Hf₂MnRh in P4/mmm, #123 / PET-OMat-S (machine-learned potential) / lowest optical phonon at the zone centre (negative if imaginary) 82.77 cm⁻¹